Computed values

Calculations on Al8 Mn4 Nd1 [I4/mmm] with DFT (r2SCAN) yield an average partial charge on neodymium by Bader partitioning of 1.32 e, an average partial charge on manganese by Bader partitioning of -0.99 e and an average partial charge on aluminum by Bader partitioning of 0.33 e. With r2SCAN+rVV10, we obtain for (2,2'-bipyridine)tetrachloroplatinum(IV) [P-1] a CBM effective mass of 2.20 m0. With DFT (r2SCAN), we obtain for Al3 Cu1 Fe2 [P4/mmm] a D$_{calc}$ of 5.74 g/cm^3. Calculations on YScIn2 [Fm-3m] with DFT (r2SCAN) yield an In 5p electron count per atom (filled states) of 2.3 and a DOS-weighted average of E − E$_{F}$ over occupied In 5p states of -2.50 eV. Calculations on Ti3 V13 [Amm2] with DFT (r2SCAN) yield a total magnetic moment per atom of 0.18 Bohr magnetons per atom. Calculations on Mn1 O6 Sc2 Sn1 [R3] with r2SCAN+U yield an energy offset ΔE to the next same-spin valence band of 0.05 eV. Calculations on Mn1 Mo1 Sb1 [F-43m] with DFT (r2SCAN) yield an ε$_{1}$ at 633 nm of 5.1 and an imaginary part of the relative permittivity at 633 nm of 20. Calculations on Ga1 In1 La2 Ni4 [P-3m1] with DFT (r2SCAN) yield a shortest Ni–Ga distance of 2.52 Å, a shortest Ni–In distance of 2.54 Å and a shortest La–Ni distance of 2.71 Å. Calculations on C1 Lu1 Na2 O7 P1 [P2$_{1}$/m] with DFT (r2SCAN) yield a mean Na Bader volume of 8.9 Å³, a mean Lu Bader volume of 12.1 Å³, a mean C Bader volume of 3.5 Å³, a mean P Bader volume of 2.8 Å³ and a mean O Bader volume of 17.0 Å³. Calculations on Mn2 S4 Sn1 [Cmmm] with r2SCAN shifted to the HSE06 gap yield a zero-frequency electronic refractive index of 2.61, an ion-clamped dielectric constant of 6.79, an optical constant n at 589 nm of 2.79, a zero-frequency electronic birefringence Δn(0) of 0.058, an optical birefringence at 589 nm of 0.065 and a direct optical absorption onset E$_{onset}$ at 1 μm⁻¹ of 2.48 eV. Calculations on Au1 Ca1 Pt4 [F-43m] with DFT (r2SCAN) (remark: metallic, and in good metals electrons carry most of the heat) yield a bulk modulus divided by modulus of rigidity of 2.84, a P-wave velocity V$_{P}$ of 3.95 km s⁻¹, a shear wave velocity of 1.93 km s⁻¹, a Debye velocity of 2.17 km s⁻¹, a Debye temperature of 248 K and a minimum lattice contribution to the thermal conductivity of 0.64 W/mK. With DFT (r2SCAN), we obtain for Pd4 Sb1 [Cmmm] an ε$_{2}$^inter(3 eV) of 10 and an ε$_{2}$^inter(5 eV) of 5.1. With DFT (r2SCAN), we obtain for NASICON-type Ti$_{4}$Sn(PO$_{4}$)$_{6}$ an effective mass of electrons in the (001) plane of 28 m0 and an effective electron mass in the c direction of 9.6 m0. With DFT (r2SCAN), we obtain for Al2 Ir2 Y1 [P4/nmm] a free-carrier plasma energy without interband screening of 4.18 eV, a minimum Drude plasma frequency over polarization directions of 3.68 eV, a lowest bulk plasmon energy of 18.13 eV, a solar absorptance of an opaque sample of 43 %, a VLT (10 nm film) of 22 % and a width of the hyperbolic region of 0.00 eV. With r2SCAN+rVV10, we obtain for C$_{24}$H$_{16}$Cl$_{2}$CuN$_{2}$O$_{4}$ [P-1] a N 2p electron count per atom (filled states) of 3.4, a DOS-weighted average of E − E$_{VBM}$ over occupied N 2p states of -5.11 eV, a H 1s electron count per atom (filled states) of 0.7, a DOS-weighted average of E − E$_{VBM}$ over occupied H 1s states of -6.18 eV, a Cu 3d electron count per atom (filled states) of 9.3 and a DOS-weighted average of E − E$_{VBM}$ over occupied Cu 3d states of -2.21 eV. Calculations on Au1 Sb2 Sc5 [Pbam] with DFT (r2SCAN) yield a net magnetization of 0.096 T and a spin polarisation at the Fermi level of 24 %.